First-principles data

When Pt2S4Te2Ti (C2/m) is calculated with HSE06+D3(BJ) (remark: doubtful: it includes the strain energy of another functional's geometry), the ΔEf is -0.62 eV atom⁻¹.